With ωB97M-V/SMD//B3LYP-D4, we obtain for Si-O bond breaking by HF + H3O⁺ (aqueous, SiO_xN_y cluster model Si(NH2)2(OH)-OSiH3) (associative reaction path, 1 M etchant as a preformed complex, 3 added explicit waters) (remark: this method missed its lab check) a Gibbs energy of the reactant complex relative to the separated reactants (25 °C) of -20.4 kJ/mol, a Gibbs energy of the first transition state relative to the separated reactants (Si-F forms and 2 H transfers, 25 °C) of -11.8 kJ/mol, a Gibbs energy of the first intermediate relative to the separated reactants (adduct, 25 °C) of -65.5 kJ/mol, a Gibbs energy of the second transition state relative to the separated reactants (2 H transfers, 25 °C) of -60.8 kJ/mol, a Gibbs energy of the second intermediate relative to the separated reactants (adduct, 25 °C) of -108.2 kJ/mol and a Gibbs energy of the third transition state relative to the separated reactants (Si-O forms, 25 °C) of -87.9 kJ/mol. Calculations on Au (gold) in Fm-3m with LAK (remark: not checked against measurements) yield a product ρλ of resistivity and mean free path (constant mean free path) of 8.51 ×10⁻¹⁶ Ω m². With transition-state theory on optB88-vdW//r²SCAN+rVV10, we obtain for HfI4 adsorbed on a full inhibitor layer of acetic acid (bound by AcOH + NH2* → C2H3O2* + NH3; 4.3 per nm²) on amorphous Si3N4 film surface with NH2 and NH site densities of 4.3 and 4.3 nm⁻², respectively (1.16 nm² surface unit cell) (remark: not checked against measurements; one patch of a glass that a learned potential made; the slab has a lower form; with estimated vibrations) a Arrhenius activation energy of molecular desorption (250 °C) of 1.36 eV, a log10 of the rate constant of molecular desorption in s⁻¹ (150 °C) of 3.0, a log10 of the rate constant of molecular desorption in s⁻¹ (250 °C) of 6.1 and a log10 of the rate constant of molecular desorption in s⁻¹ (350 °C) of 8.2. Calculations on cleavage of nitrogen from surface-bound CCN, with C2 and N both staying adsorbed, on θ-CuAl2(001) terminated by aluminum with RPBE//rev-vdW-DF2 yield an activation barrier from the adsorbed reactant of 2.06 eV. Calculations on the aqueous cleavage of the Si-H bond of Si(OSiH3)2(SiH3)-H (a cluster model of silicon's native oxide) by F⁻ (3 further explicit waters, etchant at 1 mol/L, associative path) with r²SCAN-D4/SMD//B3LYP-D4 (remark: this method missed its lab check) yield a Gibbs energy of the reactant complex relative to the separated reactants (25 °C) of 22.9 kJ/mol, a Gibbs energy of the intermediate relative to the separated reactants (adduct, 25 °C) of 20.1 kJ/mol, a Gibbs energy of the second transition state relative to the separated reactants (Si-H breaks and H transfer, 25 °C) of 52.4 kJ/mol and a Gibbs energy of the product complex relative to the separated reactants (25 °C) of -68.6 kJ/mol. With scalar-relativistic r²SCAN, we obtain for an isolated neutral Fe–Y atom pair (spin treatment: unrestricted, state: lowest found) a net number of unpaired spins (1.2 Å apart) of 1, a net number of unpaired spins (1.3 Å apart) of 1, a net number of unpaired spins (1.4 Å apart) of 1, a net number of unpaired spins (1.5 Å apart) of 1 and a net number of unpaired spins (1.6 Å apart) of 1. With rev-vdW-DF2, we obtain for a layer of F adatoms on the Si-terminated C49-TiSi2(021) surface (a < c < b setting) (1.36 nm² surface supercell) (remark: not checked against measurements; the surface itself rearranges; lies above a mixture of thinner and denser layers in rev-vdW-DF2) a mean formation energy per adsorbate (7.4 per nm², against F2(g)) of -3.97 eV. With DD-PBE0 on HSE06 geometries, we obtain for the V_Zn-Sn_Zn complex in wurtzite zinc oxide (spin-1/2 center with charge +1 and roughly C1 symmetry) a net spin on all the O atoms of 0.98 electrons, a net spin on all the Sn atoms of 0.00 electrons and a net spin on all the Zn atoms of 0.02 electrons. With transition-state theory on HSE06-D3(BJ)//r²SCAN+rVV10, we obtain for trichloro(propyl)silane adsorbed on methylated amorphous SiO2 as a model for SiOCH, with 2.8 Si–CH3 nm⁻² and 1.4 OH nm⁻² (1.45 nm² surface unit cell) (remark: not checked against measurements; one patch of a glass that a learned potential made; the slab may have a lower form) a Arrhenius activation energy of molecular desorption (250 °C) of 0.70 eV, a log10 of the rate constant of molecular desorption in s⁻¹ (150 °C) of 9.1, a log10 of the rate constant of molecular desorption in s⁻¹ (250 °C) of 10.7, a log10 of the rate constant of molecular desorption in s⁻¹ (350 °C) of 11.7 and a log10 of the rate constant of molecular desorption in s⁻¹ (450 °C) of 12.5. With HSE06 (partly with r²SCAN force constants) + T-matrix and Boltzmann transport, we obtain for interstitial Cu in diamond-cubic Ge in Fd-3m (charge +1, no free-carrier scattering) (remark: the same calculation in r2SCAN missed its lab check on dopants that give free carriers; rough, as an atom is too loosely held to be harmonic; rough, as it relaxed to another structure than r2SCAN's; that move may be an artifact of one k-point) a threshold defect concentration (lowering the lattice thermal conductivity at 300 K by 10%) of 6e+18 cm⁻³ and a threshold defect concentration (lowering the lattice thermal conductivity at 300 K by 50%) of 1.6e+20 cm⁻³. With r²SCAN+rVV10, we obtain for 1L-Ga2S3 (α-In2Se3 type) (at +1% biaxial strain, uniform polarization reversal at fixed lattice, starting with the fourfold metal below and sixfold above, s is the path length over all atoms) (remark: not checked against measurements) a height of the middle anion above the metals' mean at s = 0.31 Å of 0.32 Å, a height of the middle anion above the metals' mean at s = 0.6 Å of 0.29 Å, a height of the middle anion above the metals' mean at s = 0.91 Å of 0.24 Å, a height of the middle anion above the metals' mean at s = 1.2 Å of 0.19 Å, a height of the middle anion above the metals' mean at s = 1.52 Å of 0.12 Å and a height of the middle anion above the metals' mean at s = 1.81 Å of 0.06 Å. Calculations on the Σ5 (110)/(7-10)[001] asymmetric tilt grain boundary in bcc Ta with RPBE (remark: not checked against measurements; may depend on the cell's size) yield a work of separation of 3.18 J/m². Calculations on a slab model of the orthorhombic Pca21 HfO2 (001) surface (free-standing, 6 cation layers) (1 N on O sites at the positive face and as many added H⁺ at the negative face per 26 Å² cell, polar c axis) with r²SCAN+rVV10 (remark: not checked against measurements) yield a mean bond length in cation layer 1 (counted from the polarization's positive face) of 2.043 Å, a mean bond length in cation layer 2 (counted from the polarization's positive face) of 2.128 Å, a mean bond length in cation layer 3 (counted from the polarization's positive face) of 2.132 Å, a mean bond length in cation layer 4 (counted from the polarization's positive face) of 2.132 Å, a mean bond length in cation layer 5 (counted from the polarization's positive face) of 2.132 Å and a mean bond length in cation layer 6 (counted from the polarization's positive face) of 2.095 Å. Calculations on a shorted capacitor of tetragonal (P4mm) BaTiO3 (001) between VO2-ended SrVO3(001) electrodes (17 cation planes thick, ending in BaO, cubic perovskite SrVO3 strained to fit the film, abrupt single-domain model, at the interface that the polarization points toward) with r²SCAN+rVV10 (remark: not checked against measurements) yield a distance from the film's outermost cations to the electrode's first plane of 1.97 Å, a buckling of the electrode's first plane of 0.00 Å, a Bader charge of the nearer half of the electrode of -1.26 e/nm², a mean Bader charge of the film's outermost O of -1.26 e and a greatest height of the film's O beyond its outermost cations of -0.05 Å. Calculations on thermally driven Rh ALD on the (111) face of rhodium with Rh[MeC(NMe)2](CO)2, O2 and NH3 dosed in that order (doses: 10 Pa for 2 s then 100 Pa for 10 s then 100 Pa for 10 s, with 5 s purges, Me-amd: N,N'-dimethylacetamidinate) with a mean-field microkinetic model on r²SCAN+rVV10//rev-vdW-DF2 (worse than guessing on published processes) (remark: this model missed its lab check; the model has no sink for the precursor's carbon, so any that stays limits growth; the slab's lower magnetic state isn't used; no growth of Rh, with solid C favoured; that may be false, as this functional puts deposition too far uphill) yield a net Rh growth per cycle (100 °C) of 0.00 atoms/nm² and a net Rh growth per cycle (200 °C) of 0.00 atoms/nm². Calculations on the reaction Ru(EtCp)2 → Ru(EtCp)* + EtCp* (Ru(EtCp)2 = bis(ethylcyclopentadienyl)ruthenium) on clean (0001) surface of ruthenium (A = 1.01 nm², P = 10 Pa) with transition-state theory on optB88-vdW//r²SCAN+rVV10 (remark: r2SCAN+rVV10 missed its lab check on sticking probabilities; a higher saddle may lie on the way; a structure isn't fully relaxed; crowded by its periodic images; the adsorbed molecule has a nearly broken bond; with estimated vibrations) yield a log10 of the rate constant of the reaction from the adsorbed state in s⁻¹ (250 °C) of 0.4. Calculations on a Zn atom (bonded to 4 O at 1.88 to 2.03 Å; 1.3 Å into the amorphous HfO2 from the interface) in a stack of amorphous HfO2 on amorphous In3GaZn2O8 with r²SCAN ΔSCF on HSE06 geometries (remark: atoms' shifts narrowly missed their lab check; one small model of the interface; includes this model's interface dipole) yield a core-level Zn 2p binding-energy shift (relative to the mean line inside the amorphous In3GaZn2O8) of 0.01 eV. Calculations on the reaction EtCpH* → (EtCp)* + H* on Ni-terminated δ-Ni2Si(100) (axes b < a < c) (EtCpH: 1-ethylcyclopentadiene) with rev-vdW-DF2 (remark: this method missed its lab check) yield an activation barrier from the adsorbed reactant of 0.83 eV and an energy of the transition state relative to the gas-phase reactant of -1.40 eV. With r²SCAN+rVV10, we obtain for the reaction [C6H6N]* + HfCl4 → Cl* + [C6H6N]HfCl3 at a full inhibitor layer of aniline (bound by aniline + OH* → C6H6N* + H2O; 4.2 per nm²) on model native oxide of Cu: Cu2O(100), bridging OH coverage 5.6 per nm² (1.43 nm² surface unit cell) (remark: not checked against measurements) a reaction energy (from the separated reactants to the separated products) of 0.48 eV. With B2GP-PLYP-D3(BJ)//ωB97X-D3(BJ), we obtain for the Cl-loss channel forming GeCl2(NiPr2)⁻ in DEA to gaseous GeCl3(NiPr2) (remark: not checked against measurements) a thermochemical threshold energy at 0 K of 0.79 eV. With optB88-vdW//r²SCAN+rVV10, we obtain for the reaction Ru(PhEt)(Et-chd) → Ru(PhEt)* + Et-chd (Ru(PhEt)(Et-chd) = (1-ethyl-1,4-cyclohexadiene)(ethylbenzene)ruthenium) on amorphous Ta2O5 film surface with an areal OH density of 4.7/nm² (1.27 nm² surface unit cell) (remark: r2SCAN+rVV10 missed its lab check on barriers; a lower path may exist; a structure isn't fully relaxed; one patch of a glass that a learned potential made; the saddle may be that of another motion; the slab has a lower form) an activation barrier (from the adsorbed state) of 2.62 eV and a transition-state energy (relative to the separated reactants) of 0.96 eV. Calculations on the gas-phase reaction SiCl4 + H2O → SiCl3(OH) + HCl with ωB97M(2)//PBE0-D3(BJ) yield a reaction enthalpy at 298 K of -21.2 kJ/mol. Calculations on the conversion of adsorbed CH3N(C)CHCN(CH)CH3 and adsorbed oxygen into adsorbed CH3N(C)CHCN(C)CH3 and adsorbed OH on Co(0001) with harmonic transition-state theory on RPBE//rev-vdW-DF2 yield a log10 of the forward rate constant in s⁻¹ (200 °C, per site at unit coverages) of 1.2, a log10 of the forward rate constant in s⁻¹ (300 °C, per site at unit coverages) of 3.3, a log10 of the forward rate constant in s⁻¹ (400 °C, per site at unit coverages) of 4.7 and a log10 of the backward rate constant in s⁻¹ (300 °C, per site at unit coverages) of 2.4. With r²SCAN, we obtain for an interstitial phosphorus impurity at the Σ3 (111)[1-10] symmetric tilt grain boundary in body-centered cubic tungsten (GB area per P atom 0.17 nm², pulled perpendicular to the GB at 0 K with Poisson contraction suppressed, GBs spaced 14 Å apart in a 30-site bicrystal of minimum transverse size 4.5 Å) (remark: a rearranged structure's, as its atoms slid first) a mean lateral stress (at the highest normal stress, tension positive) of 11.5 GPa and a shear stress on the boundary plane (at the highest normal stress) of 0.0 GPa.